Calculated properties

barium strontium silicide BaSrSi in Pnma, (100) face, t_film = 8.4 Å by HISS+SOC => conduction band minimum below the vacuum level 1.6 eV
vanadium tin sulfide V₂Sn₃S₁₀ in C2/m, 2D sheet, 2 monolayers by r2SCAN+D3(BJ) => conduction band minimum below the vacuum level 6.3 eV